Simulation summary

formula & case & method & remark & E(2 OH) − E(intact molecule) [eV] \\
\hline
one added water molecule (whole or as two hydroxyls) in amorphous In-Zn oxide (In:Zn = 1:5) & at a site beside a void where it rests at charge 0 as two hydroxyls, with O bonded to Zn at 1.94 Å, Zn at 2.08 Å, Zn at 2.12 Å, and O bonded to Zn at 1.95 Å, Zn at 1.99 Å, Zn at 2.44 Å & DD-PBE0 & a learned potential made the glass; not checked against measurements, and a related check on crystals missed; one site in one model; includes a lasting rearrangement of the glass & -0.92 \\
one added water molecule (whole or as two hydroxyls) in amorphous In-Zn oxide (In:Zn = 1:3) & at a site beside a void where it rests at charge 0 as two hydroxyls, with O bonded to Zn at 1.95 Å, Zn at 2.09 Å, Zn at 2.13 Å, and O bonded to Zn at 2.01 Å, In at 2.19 Å, Zn at 2.46 Å & HISS & a learned potential made the glass; not checked against measurements, and a related check on crystals missed; one site in one model; includes a lasting rearrangement of the glass & -0.76 \\
one extra H2O molecule (intact or dissociated into two OH groups) in amorphous In-Ga-Zn-O (In:Ga:Zn = 2:1:2) & at a site beside a void where it rests at charge 0 as a whole molecule, with O bonded to Zn at 2.07 Å & DFT-r2SCAN & a learned potential made the glass; not checked against measurements, and a related check on crystals missed; one site in one model & 0.03 \\
one extra H2O molecule (intact or dissociated into two OH groups) in amorphous In-Ga-Zn-O (In:Ga:Zn = 2:3:1) & at a site beside a void where it rests at charge 0 as two hydroxyls, with O bonded to Ga at 1.92 Å, In at 2.26 Å, and O bonded to Ga at 1.85 Å, In at 2.28 Å & HISS & a learned potential made the glass; not checked against measurements, and a related check on crystals missed; one site in one model & -0.87 \\
one added water molecule (whole or as two hydroxyls) in amorphous InGaZnO4 of low density (5.53 g/cm³) & at a site beside a void where it rests at charge 0 as two hydroxyls, with O bonded to In at 2.14 Å, In at 2.21 Å, In at 2.26 Å, and O bonded to In at 2.14 Å, In at 2.20 Å & DFT-HSE06 & a learned potential made the glass; not checked against measurements, and a related check on crystals missed; one site in one model; includes a lasting rearrangement of the glass & -0.57 \\
one extra H2O molecule (intact or dissociated into two OH groups) in amorphous In-Ga-Zn-O (In:Ga:Zn = 2:1:3) & at a site beside a void where it rests at charge 0 as two hydroxyls, with O bonded to Zn at 1.92 Å, Zn at 2.01 Å, In at 2.25 Å, and O bonded to Zn at 1.92 Å, Zn at 2.06 Å, Zn at 2.20 Å & DD-PBE0 & a learned potential made the glass; not checked against measurements, and a related check on crystals missed; one site in one model & -0.39 \\
one added water molecule (whole or as two hydroxyls) in amorphous Ga-Zn oxide (Ga:Zn = 1:5) & at a site beside a void where it rests at charge 0 as two hydroxyls, with O bonded to Ga at 1.90 Å, Zn at 2.01 Å, Zn at 2.10 Å, and O bonded to Zn at 1.95 Å, Zn at 2.06 Å & DD-PBE0 & a learned potential made the glass; not checked against measurements, and a related check on crystals missed; one site in one model; includes a lasting rearrangement of the glass & -0.55 \\
one extra H2O molecule (intact or dissociated into two OH groups) in amorphous In-Ga-Zn-O (In:Ga:Zn = 3:1:2) & average over sites adjacent to voids & HSE06 (relaxed in HSE06) & a learned potential made the glass; not checked against measurements, and a related check on crystals missed & -0.66 \\
one added water molecule (whole or as two hydroxyls) in amorphous In-Ga oxide (In:Ga = 2:1) & at a site beside a void where it rests at charge 0 as two hydroxyls, with O bonded to In at 2.16 Å, In at 2.20 Å, In at 2.46 Å, and O bonded to Ga at 2.07 Å, Ga at 2.09 Å, In at 2.38 Å & HSE06 (relaxed in HSE06) & a learned potential made the glass; not checked against measurements, and a related check on crystals missed; one site in one model & -0.80 \\
one added water molecule (whole or as two hydroxyls) in amorphous In-Zn oxide (In:Zn = 1:1) & at a site beside a void where it rests at charge 0 as two hydroxyls, with O bonded to Zn at 1.96 Å, In at 2.11 Å, and O bonded to In at 2.22 Å, In at 2.23 Å, In at 2.55 Å & DFT-r2SCAN & a learned potential made the glass; not checked against measurements, and a related check on crystals missed; one site in one model & -0.37 \\
one extra H2O molecule (intact or dissociated into two OH groups) in amorphous In-Ga-Zn-O (In:Ga:Zn = 3:2:1) & at a site beside a void where it rests at charge 0 as two hydroxyls, with O bonded to Ga at 1.85 Å, In at 2.07 Å, and O bonded to Ga at 1.98 Å, In at 2.22 Å, In at 2.53 Å & DFT-HSE06 & a learned potential made the glass; not checked against measurements, and a related check on crystals missed; one site in one model & -0.60 \\
one extra H2O molecule (intact or dissociated into two OH groups) in amorphous In-Ga-Zn-O (In:Ga:Zn = 1:3:2) & at a site beside a void where it rests at charge 0 as two hydroxyls, with O bonded to Ga at 1.81 Å, Zn at 1.97 Å, and O bonded to Ga at 1.91 Å, Ga at 2.05 Å, Zn at 2.24 Å & DD-PBE0 & a learned potential made the glass; not checked against measurements, and a related check on crystals missed; one site in one model & -0.24 \\
one added water molecule (whole or as two hydroxyls) in amorphous In-Zn oxide (In:Zn = 2:1) & at a site beside a void where it rests at charge 0 as two hydroxyls, with O bonded to Zn at 1.94 Å, In at 2.24 Å, and O bonded to Zn at 2.10 Å, In at 2.21 Å, In at 2.25 Å & HSE06 (relaxed in HSE06) & a learned potential made the glass; not checked against measurements, and a related check on crystals missed; one site in one model; includes a lasting rearrangement of the glass & -1.38 \\
a-Ga2O3 containing one excess H2O as molecular water or two hydroxyls & at a site beside a void where it rests at charge 0 as two hydroxyls, with O bonded to Ga at 1.90 Å, Ga at 1.97 Å, and O bonded to Ga at 1.91 Å, Ga at 2.02 Å & HISS & a learned potential made the glass; not checked against measurements, and a related check on crystals missed; one site in one model & -0.45 \\
one added water molecule (whole or as two hydroxyls) in amorphous In-Ga oxide (In:Ga = 1:5) & at a site beside a void where it rests at charge 0 as two hydroxyls, with O bonded to Ga at 1.88 Å, Ga at 1.90 Å, and O bonded to Ga at 1.96 Å, Ga at 2.10 Å & DD-PBE0 & a learned potential made the glass; not checked against measurements, and a related check on crystals missed; one site in one model & -0.32 \\
one added water molecule (whole or as two hydroxyls) in amorphous Ga-Zn oxide (Ga:Zn = 2:1) & at a site beside a void where it rests at charge 0 as two hydroxyls, with O bonded to Ga at 1.88 Å, Ga at 1.95 Å, and O bonded to Ga at 1.83 Å & DFT-HSE06 & a learned potential made the glass; not checked against measurements, and a related check on crystals missed; one site in one model; includes a lasting rearrangement of the glass & -0.41 \\